| Crystal | Space group | System | observed | Theory | Remark | Result |
|---|---|---|---|---|---|---|
| La1 Mg3 | Fm3̄m, no. 225 | zirconium substituting for lanthanum, 1 out of 8 | - | DFT-LDA | doubtful | electronic DOS in a window of about ±0.4 eV centered on the Fermi energy 0.465 states/eV per atom |
| Pt2 S3 Se3 Sn1 | - | neutral selenium vacancy (site 3 of 3) in a sheet, cell size N_atoms = 27 | - | DFT (PBEsol) | - | electron affinity (EA) 4.91 eV |
| PdTiMoS6 | Cm | sheet, 2 layers | - | r2SCAN+rVV10 | - | calculated Eg 0.00 eV |
| ScInN2 | Pmn21 | O substituting for N (next to 1 In and 3 Sc), 1 in 16 | - | r2SCAN meta-GGA | - | lattice parameter a 3.515 Å; lattice constant b 6.948 Å; unit cell dimension c 4.943 Å; mean distance between the dopant and its 4 nearest neighbours 2.171 Å; ΔV/V (per-atom volumes) 0.682 % |
| HZO | I4₁/a, no. 88 | titanium substituting for hafnium, 1 out of 4 | - | DFT (PBEsol) | - | calculated largest Eg near the Fermi energy 3.382 eV; calculated energy gap between occupied and unoccupied states 3.382 eV |
| beta-germanium nitride | P6₃/m, no. 176 | (0001) face, 6.2 Å thick film | - | HSE06 hybrid DFT | - | electron affinity (EA) 4.85 eV |
| Mo2WTe6 | - | sheet | - | LAK | - | E_vac − E_VBM 4.77 eV |
| Bi1 S4 Ta1 | Cm, no. 8 | freestanding sheet, 1 layer thick | - | PBE+D3(BJ) | - | work function Φ 6.15 eV |
| Br4 Cl2 Cs2 Pb1 Sn1 | I4/mmm, no. 139 | - | - | r2SCAN meta-GGA | - | average volume per atom 38.9 Å³/atom |
| B1 Ge1 Li1 O4 | I4̄, no. 82 | (1 0 0) face, 11.4 Å thick film | - | r2SCAN meta-GGA | - | calculated Eg (direct) 4.011 eV |
| Ga3 In1 N4 | P3m1, no. 156 | tin substituting for gallium (site 3 of 3), 16.7% Sn-doped | - | r2SCAN meta-GGA | - | lattice parameter a 3.307 Å; unit cell dimension c 11.04 Å; mean distance between the dopant and its 4 nearest neighbours 2.169 Å; ΔV/V (per-atom volumes) 4.997 % |
| Al1 Ga3 | Pm3̄m, no. 221 | - | - | r2SCAN meta-GGA | doubtful | enthalpy of mixing ΔH_mix with respect to pure Fm3̄m aluminum and Fm3̄m gallium 29.41 meV atom⁻¹ |
| Au1 Pd1 | R3̄m, no. 166 | neutral gold vacancy, supercell of 32 atoms, under palladium-rich conditions | - | PET-OMAD-S (machine-learned potential) | - | formation energy 1.16 eV |
| Au3 Ca3 P1 Sb2 | P6̄, no. 174 | sulfur substituting for antimony (next to 6 Au and 3 Ca), 8.33% S-doped | - | DFT-LDA | - | electronic DOS in a window of about ±0.4 eV centered on the Fermi energy 0.139 states/eV per atom |
| gallium(III) sulfide | R3̄c, no. 167 | (112̄0) face, 9.3 Å thick film | bulk Ga2S3 (α, monoclinic, Cc): optical gap = 3.44 eV | DFT (PBE) | - | calculated Eg (direct) 0.690 eV |
| Mg1 O2 Zn1 | Cm, no. 8 | copper substituting for zinc (site 3 of 3), 11.1% Cu-doped | - | DFT (PBEsol) | - | total spin magnetic moment of the cell 1 μ_B; highest spin magnetic moment among all atomic sites 0.579 μ_B |
| LuScGeSiO7 | P1 | - | - | r2SCAN meta-GGA | - | enthalpy of mixing ΔH_mix from the Cm end members Sc₂GeSiO₇ and Lu₂GeSiO₇ -1.341 meV atom⁻¹ |
| Al2 Ga1 In1 N4 | I4̄, no. 82 | (1 0 0) face, 6.8 Å thick film | - | HSEsol | - | electron affinity (EA) 4.46 eV |
| Ru2Al3 | I4/mmm | (001) surface, 7.1 Å film | - | DFT-LDA | doubtful | electronic DOS in a window of about ±0.2 eV centered on the Fermi energy 0.218 states/eV per atom |
| As1 Cu1 Si1 Zr1 | P4/nmm, no. 129 | neutral arsenic-on-copper antisite defect, 32-atom cell, chemical potentials of the pure elements | - | PET-OMat-S (machine-learned potential) | - | formation energy 2.12 eV |
| Cd1 Mg1 Se2 | P3m1, no. 156 | neutral magnesium vacancy, 36-atom cell, chemical potentials of the pure elements | - | PET-OMat-S+D3(BJ) (machine-learned potential) | - | formation energy 4.54 eV |
| beryllium telluride | F4̄3m, no. 216 | (1 1 0) face, 13.9 Å thick film | - | DFT (PBEsol) | - | average nearest-neighbor distance ⟨dNN⟩ 2.400 Å; geometric slab thickness excluding atomic radii 12.23 Å; shortest interatomic distance d_min 2.363 Å |
| Ge1 O12 Si4 Sn1 | C222, no. 21 | - | - | r2SCAN meta-GGA | - | average volume per atom 15.3 Å³/atom |
| Al1 As1 B1 Sb1 | Pmm2, no. 25 | - | - | DFT (PBEsol) | - | lattice parameter a 3.781 Å; lattice constant b 3.846 Å; unit cell dimension c 5.668 Å |